Computed values

PET-OMat-S (machine-learned potential) run on Ir₂NbZr₂ in Immm finished: G_VRH = 50.50 GPa, isotropic Young's modulus in the Voigt–Reuss–Hill (VRH) scheme = 138.2 GPa, Poisson's ratio (Hill) = 0.369, speed of sound (longitudinal, polycrystalline) = 4.628 km/s, transverse sound velocity v_t of the polycrystalline aggregate = 2.110 km/s, Debye temperature from elastic constants = 263.9 K
DFT (PBEsol) run on Ga₂Ca₃Sb₄ in C2/c finished: G_VRH = 19.72 GPa, isotropic Young's modulus in the Voigt–Reuss–Hill (VRH) scheme = 50.60 GPa, Poisson's ratio (Hill) = 0.283, speed of sound (longitudinal, polycrystalline) = 3.686 km/s, transverse sound velocity v_t of the polycrystalline aggregate = 2.029 km/s, Debye temperature from elastic constants = 219.8 K
SevenNet-l3i5 (machine-learned potential) run on AlMn₄C in I422 finished: G_VRH = 70.97 GPa, isotropic Young's modulus in the Voigt–Reuss–Hill (VRH) scheme = 181.8 GPa, elastic constant C11 = 213.7 GPa, elastic constant C12 = 86.03 GPa, elastic constant C13 = 99.04 GPa, elastic constant C33 = 259.4 GPa
MACE-MPA-0 (machine-learned potential) run on RbKNaAs in F-43m finished: G_VRH = 5.82 GPa, isotropic Young's modulus in the Voigt–Reuss–Hill (VRH) scheme = 15.84 GPa, elastic constant C11 = 29.92 GPa, elastic constant C12 = 13.65 GPa, elastic constant C44 = 4.63 GPa, Poisson's ratio (Hill) = 0.362
PET-OMat-S (machine-learned potential) run on MoRhNi in P63/mmc finished: G_VRH = 38.02 GPa, isotropic Young's modulus in the Voigt–Reuss–Hill (VRH) scheme = 108.3 GPa, elastic constant C11 = 318.7 GPa, elastic constant C12 = 283.7 GPa, elastic constant C13 = 127.3 GPa, elastic constant C33 = 444.3 GPa
PET-OMat-S (machine-learned potential) run on Au₂ZrSr in P4/mmm finished: G_VRH = 23.98 GPa, isotropic Young's modulus in the Voigt–Reuss–Hill (VRH) scheme = 63.98 GPa, elastic constant C11 = 86.54 GPa, elastic constant C12 = 55.67 GPa, elastic constant C13 = 44.75 GPa, elastic constant C33 = 116.1 GPa
MACE-MPA-0 (machine-learned potential) run on PtPdSr₂Sb₂ in Pc finished: G_VRH = 23.17 GPa, isotropic Young's modulus in the Voigt–Reuss–Hill (VRH) scheme = 61.30 GPa, Poisson's ratio (Hill) = 0.323, speed of sound (longitudinal, polycrystalline) = 3.504 km/s, transverse sound velocity v_t of the polycrystalline aggregate = 1.792 km/s, Debye temperature from elastic constants = 197.7 K
SevenNet-0 (machine-learned potential) run on SnSrCl₆ in Fm-3m finished: G_VRH = 7.38 GPa, isotropic Young's modulus in the Voigt–Reuss–Hill (VRH) scheme = 19.56 GPa, elastic constant C11 = 53.90 GPa, elastic constant C12 = 1.07 GPa, elastic constant C44 = 1.91 GPa, Poisson's ratio (Hill) = 0.326
PET-OMAD-S (machine-learned potential) run on SnInTi₆ in Pm-3 finished: G_VRH = 34.91 GPa, isotropic Young's modulus in the Voigt–Reuss–Hill (VRH) scheme = 94.62 GPa, elastic constant C11 = 185.3 GPa, elastic constant C12 = 70.82 GPa, elastic constant C44 = 24.79 GPa, Poisson's ratio (Hill) = 0.355
HSE12s run on Cs₂GeF₄Br₂ in I4/mmm finished: G_VRH = 4.20 GPa, isotropic Young's modulus in the Voigt–Reuss–Hill (VRH) scheme = 11.30 GPa, elastic constant C11 = 26.57 GPa, elastic constant C12 = 7.67 GPa, elastic constant C13 = 7.55 GPa, elastic constant C33 = 15.07 GPa
PET-OMat-S (machine-learned potential) run on PtAl4 in R-3m finished: G_VRH = 21.81 GPa, isotropic Young's modulus in the Voigt–Reuss–Hill (VRH) scheme = 60.82 GPa, elastic constant C11 = 102.8 GPa, elastic constant C12 = 78.21 GPa, elastic constant C13 = 86.45 GPa, elastic constant C33 = 200.4 GPa
PET-MAD-S 1.6 (machine-learned potential) run on VRhBa₂O₆ in Fm-3m finished: G_VRH = 98.10 GPa, isotropic Young's modulus in the Voigt–Reuss–Hill (VRH) scheme = 247.8 GPa, elastic constant C11 = 291.6 GPa, elastic constant C12 = 115.9 GPa, elastic constant C44 = 105.6 GPa, Poisson's ratio (Hill) = 0.263
MACE-MPA-0 (machine-learned potential) run on Hf4AlN2Te in P-6m2 finished: G_VRH = 78.49 GPa, isotropic Young's modulus in the Voigt–Reuss–Hill (VRH) scheme = 200.5 GPa, elastic constant C11 = 231.4 GPa, elastic constant C12 = 74.92 GPa, elastic constant C13 = 123.1 GPa, elastic constant C33 = 261.8 GPa
PET-OMAD-S (machine-learned potential) run on VTiHfSi₆ in Cm (remark: doubtful: it relaxed to a cell whose proportions differ from the given one's by over 8%) finished: G_VRH = 42.83 GPa, isotropic Young's modulus in the Voigt–Reuss–Hill (VRH) scheme = 116.6 GPa, Poisson's ratio (Hill) = 0.361, speed of sound (longitudinal, polycrystalline) = 5.840 km/s, transverse sound velocity v_t of the polycrystalline aggregate = 2.720 km/s, Debye temperature from elastic constants = 376.5 K
DFT (PBEsol) run on BiIn₂LaTe₃S in Pm finished: G_VRH = 12.66 GPa, isotropic Young's modulus in the Voigt–Reuss–Hill (VRH) scheme = 32.72 GPa, highest phonon frequency at q = 0 for the cell used in the calculation = 223.8 cm⁻¹, Poisson's ratio (Hill) = 0.292, speed of sound (longitudinal, polycrystalline) = 2.602 km/s, transverse sound velocity v_t of the polycrystalline aggregate = 1.410 km/s
PET-OMat-S (machine-learned potential) run on Cu₂CdBaP₂ in P-3m1 finished: G_VRH = 22.76 GPa, isotropic Young's modulus in the Voigt–Reuss–Hill (VRH) scheme = 61.55 GPa, elastic constant C11 = 142.9 GPa, elastic constant C12 = 49.48 GPa, elastic constant C13 = 43.51 GPa, elastic constant C33 = 86.46 GPa
DFT (PBEsol) run on AgNa₃F₃Br in Pm-3m finished: G_VRH = 17.14 GPa, isotropic Young's modulus in the Voigt–Reuss–Hill (VRH) scheme = 44.76 GPa, elastic constant C11 = 73.77 GPa, elastic constant C12 = 20.59 GPa, elastic constant C44 = 12.69 GPa
PET-OMAD-S (machine-learned potential) run on Be₂AsN₃ in Cmc2₁ finished: G_VRH = 141.5 GPa, isotropic Young's modulus in the Voigt–Reuss–Hill (VRH) scheme = 340.1 GPa, Poisson's ratio (Hill) = 0.202, speed of sound (longitudinal, polycrystalline) = 9.381 km/s, transverse sound velocity v_t of the polycrystalline aggregate = 5.734 km/s, Debye temperature from elastic constants = 917.2 K
PET-OMAD-S (machine-learned potential) run on Cs₂H₂S in I4/mmm finished: G_VRH = 14.31 GPa, isotropic Young's modulus in the Voigt–Reuss–Hill (VRH) scheme = 33.88 GPa, elastic constant C11 = 42.68 GPa, elastic constant C12 = 22.89 GPa, elastic constant C13 = -3.65 GPa, elastic constant C33 = 47.06 GPa
DFT (PBEsol) run on CdSnSSe in P-6m2 finished: G_VRH = 18.74 GPa, isotropic Young's modulus in the Voigt–Reuss–Hill (VRH) scheme = 51.31 GPa, elastic constant C11 = 85.25 GPa, elastic constant C12 = 48.99 GPa, elastic constant C13 = 50.94 GPa, elastic constant C33 = 124.9 GPa
PET-OMat-S (machine-learned potential) run on TiCoAgCu in P4mm finished: G_VRH = 36.32 GPa, isotropic Young's modulus in the Voigt–Reuss–Hill (VRH) scheme = 99.42 GPa, elastic constant C11 = 155.9 GPa, elastic constant C12 = 132.3 GPa, elastic constant C13 = 112.3 GPa, elastic constant C33 = 130.4 GPa
MACE-MPA-0 (machine-learned potential) run on ZrCdK₂O₄ in I-4 (remark: doubtful: it relaxed to a cell whose proportions differ from the given one's by over 8%) finished: G_VRH = 8.57 GPa, isotropic Young's modulus in the Voigt–Reuss–Hill (VRH) scheme = 23.03 GPa, elastic constant C11 = 71.87 GPa, elastic constant C12 = 26.86 GPa, elastic constant C13 = 31.85 GPa, elastic constant C33 = 22.25 GPa
PET-OMAD-S (machine-learned potential) run on Mg₂K₂PAs in P4mm finished: G_VRH = 19.45 GPa, isotropic Young's modulus in the Voigt–Reuss–Hill (VRH) scheme = 47.55 GPa, elastic constant C11 = 67.80 GPa, elastic constant C12 = 8.53 GPa, elastic constant C13 = 16.23 GPa, elastic constant C33 = 42.51 GPa
MACE-MPA-0 (machine-learned potential) run on NiIrCaP₂ in I-4m2 finished: G_VRH = 43.97 GPa, isotropic Young's modulus in the Voigt–Reuss–Hill (VRH) scheme = 113.4 GPa, elastic constant C11 = 209.6 GPa, elastic constant C12 = 51.94 GPa, elastic constant C13 = 64.40 GPa, elastic constant C33 = 89.79 GPa
SevenNet-0 (machine-learned potential) run on FeMn₃Ti₂ in R-3m finished: G_VRH = 39.94 GPa, isotropic Young's modulus in the Voigt–Reuss–Hill (VRH) scheme = 111.0 GPa, elastic constant C11 = 226.0 GPa, elastic constant C12 = 127.9 GPa, elastic constant C13 = 147.4 GPa, elastic constant C33 = 212.5 GPa
DFT-LDA run on ordered MgS₀.₆Se₀.₄ in I-4m2 finished: G_VRH = 18.04 GPa, isotropic Young's modulus in the Voigt–Reuss–Hill (VRH) scheme = 48.91 GPa, elastic constant C11 = 86.92 GPa, elastic constant C12 = 34.35 GPa, elastic constant C13 = 49.61 GPa
PET-OMat-S (machine-learned potential) run on NaLiZnSnSe4 in Pc finished: G_VRH = 10.66 GPa, isotropic Young's modulus in the Voigt–Reuss–Hill (VRH) scheme = 28.46 GPa, Poisson's ratio (Hill) = 0.335, speed of sound (longitudinal, polycrystalline) = 3.303 km/s, transverse sound velocity v_t of the polycrystalline aggregate = 1.646 km/s, Debye temperature from elastic constants = 181.2 K
SevenNet-l3i5 (machine-learned potential) run on Ca3Te2Se in Immm finished: G_VRH = 19.58 GPa, isotropic Young's modulus in the Voigt–Reuss–Hill (VRH) scheme = 50.19 GPa, Poisson's ratio (Hill) = 0.282, speed of sound (longitudinal, polycrystalline) = 3.958 km/s, transverse sound velocity v_t of the polycrystalline aggregate = 2.181 km/s, Debye temperature from elastic constants = 231.5 K
SevenNet-l3i5 (machine-learned potential) run on YScHf in I4mm finished: G_VRH = 16.05 GPa, isotropic Young's modulus in the Voigt–Reuss–Hill (VRH) scheme = 44.63 GPa, elastic constant C11 = 91.69 GPa, elastic constant C12 = 45.01 GPa, elastic constant C13 = 61.92 GPa, elastic constant C33 = 96.53 GPa
DFT (PBEsol) run on SnCdLiNaS₃Se in P1 finished: G_VRH = 10.45 GPa, isotropic Young's modulus in the Voigt–Reuss–Hill (VRH) scheme = 28.58 GPa, highest phonon frequency at q = 0 for the cell used in the calculation = 343.6 cm⁻¹, enthalpy of mixing ΔH_mix from the Cm end members Li₂CdSnS₃Se and Na₂CdSnS₃Se = 10.37 meV atom⁻¹, Poisson's ratio (Hill) = 0.367, speed of sound (longitudinal, polycrystalline) = 3.718 km/s
PET-OMat-S (machine-learned potential) run on SnCdNaK in F-43m finished: G_VRH = 7.00 GPa, isotropic Young's modulus in the Voigt–Reuss–Hill (VRH) scheme = 18.84 GPa, elastic constant C11 = 33.24 GPa, elastic constant C12 = 13.92 GPa, elastic constant C44 = 5.63 GPa, Poisson's ratio (Hill) = 0.346
PET-MAD-S 1.6 (machine-learned potential) run on BaLiSb in P4/nmm finished: G_VRH = 20.81 GPa, isotropic Young's modulus in the Voigt–Reuss–Hill (VRH) scheme = 51.05 GPa, elastic constant C11 = 61.96 GPa, elastic constant C12 = 15.00 GPa, elastic constant C13 = 19.58 GPa, elastic constant C33 = 48.61 GPa